{"compound": "Ca6GaAl", "space_group": "I4/mmm", "system": "(100) surface, 13.1 Å film", "method": "DFT-HSE06", "calculated E_gap [eV]": 0.0}
{"compound": "roterbärite (BiCuPdSe₃)", "system": "(010) face, d_slab = 4.0 Å", "method": "HISS", "ionization potential [eV]": 5.8}
{"compound": "Nb₈SSe₃", "space_group": "I4mm", "method": "DFT-r2SCAN", "remark": "doubtful: it includes the strain energy of another functional's geometry", "ΔHf [eV per atom]": -0.7}
{"compound": "B₂BaBe₂F₂O₆Zn", "space_group": "P3̄", "system": "neutral B on the Be site, 42-site supercell, all Δμ = 0 relative to the elemental phases", "method": "SevenNet-0 (machine-learned potential)", "E_form [eV]": 2.3}
{"compound": "CrPt₅", "space_group": "Cm", "method": "DFT-PBEsol", "near-Fermi-level density of states (DOS, window half-width ≈ 0.4 eV) [states/eV per atom]": 1.314, "spin polarisation of the electronic states near the Fermi level [%]": 28.49, "maximum atom-resolved spin moment [μ_B]": 1.953}
{"compound": "GeN₂Zr₃", "space_group": "P6₃/mmc", "system": "Zr-site Nb (3-fold site), 1 in every 18 substituted", "method": "HSE12s", "near-Fermi-level density of states (DOS, window half-width ≈ 0.4 eV) [states/eV per atom]": 0.292}
{"compound": "A15 AuNb₃", "system": "Nb-site La, 8.33% La substitution", "method": "DFT-r2SCAN", "length of lattice vector a [Å]": 5.299, "average of the 14 shortest interatomic distances from the doping site [Å]": 3.163, "volume change per atom [%]": 4.852}
{"compound": "CaGeO₈P₂", "space_group": "C2/c", "system": "Ge-site Si, 1 in every 4 substituted", "method": "PET-OMat-S+D3(BJ) (machine-learned potential)", "substitution energy E_sub [eV]": -3.0}
{"compound": "Rh₄Sc₃Zn (101̄0)", "space_group": "R3̄m", "system": "d_slab = 6.4 Å", "method": "DFT-PBEsol", "near-Fermi-level density of states (DOS, window half-width ≈ 0.2 eV) [states/eV per atom]": 0.472}
{"compound": "Mo₂N₄TiV (112̄0)", "space_group": "P6̄m2", "system": "d_slab = 7.0 Å", "method": "PET-OMat-S (machine-learned potential)", "specific surface energy [J m⁻²]": 2.3}
{"compound": "Ge₄SiSn", "space_group": "Pm", "system": "Sn-site Pb (next to 3 Ge and 1 Si), 1 in every 4 substituted", "method": "DFT-HSE06", "remark": "doubtful: it includes the strain energy of another functional's geometry", "substitution energy E_sub [eV]": 0.7}
{"compound": "anti-CdCl2-type yttrium hypocarbide (112̄0)", "system": "d_slab = 8.9 Å", "method": "DFT-r2SCAN", "average nearest-neighbor distance ⟨dNN⟩ [Å]": 2.340, "geometric slab thickness excluding atomic radii [Å]": 7.196, "minimum nearest-neighbour distance [Å]": 2.285}
{"compound": "Al₃Au₂Cu₂InTe₈", "space_group": "C2", "method": "DFT (LDA)", "remark": "doubtful: it includes the strain energy of another functional's geometry", "ΔHf [eV per atom]": -0.2}
{"compound": "Ge₃MoPd₂", "space_group": "Pmc2₁", "method": "DFT-PBEsol", "V/N [Å3/atom]": 16}
{"compound": "potassium metaniobate", "space_group": "Amm2", "system": "Nb-site Re, 1 in every 6 substituted", "method": "DFT-r2SCAN", "remark": "doubtful", "substitution energy E_sub [eV]": 4.9}
{"compound": "GeSc₂SiV₂", "space_group": "P4mm", "system": "neutral vacancy on the Sc sublattice (9-fold site), 24-site supercell, all Δμ = 0 relative to the elemental phases", "method": "DFT-PBEsol", "E_form [eV]": 3.6}
{"compound": "S₃Sn₂Te", "system": "S-site Sb (site 2 of 3) in a sheet, 1 in every 18 substituted", "method": "DFT-r2SCAN", "remark": "doubtful", "WF [eV]": 5.7}
{"compound": "CGeSi (100)", "space_group": "I4̄m2", "system": "d_slab = 5.0 Å", "method": "DFT-PBEsol", "remark": "doubtful", "near-Fermi-level density of states (DOS, window half-width ≈ 0.2 eV) [states/eV per atom]": 0.426}
{"compound": "Mo₃S₅Se₅W₂", "space_group": "Cm", "system": "2D slab, number of layers: 2", "method": "HSE06+D3(BJ)", "calculated E_gap [eV]": 1.6}
{"compound": "Ag₂BaIn₂Mg", "space_group": "P3̄m1", "method": "PET-OMat-S (machine-learned potential)", "bulk modulus [GPa]": 40}
{"compound": "Mo₂S₈TaV", "space_group": "P6̄m2", "system": "neutral Ta interstitial, supercell size: 36 atoms", "method": "BEEF-vdW", "near-Fermi-level density of states (DOS, window half-width ≈ 0.4 eV) [states/eV per atom]": 0.363, "spin polarisation of the electronic states near the Fermi level [%]": -8.75, "net μ_spin per cell [μ_B]": 3.771, "maximum atom-resolved spin moment [μ_B]": 0.839}
{"compound": "Cu₈Ge (100)", "space_group": "I4/mmm", "system": "d_slab = 3.8 Å", "method": "DFT-PBEsol", "WF [eV]": 4.3}
{"compound": "H₂HfSe", "space_group": "R3̄m", "system": "2D slab, thickness 1 layer", "method": "HSE06+D3", "calculated E_gap [eV]": 1.5}
{"compound": "IrSiY (010)", "space_group": "Pnma", "system": "d_slab = 6.3 Å", "method": "DFT-PBEsol", "near-Fermi-level density of states (DOS, window half-width ≈ 0.2 eV) [states/eV per atom]": 0.658}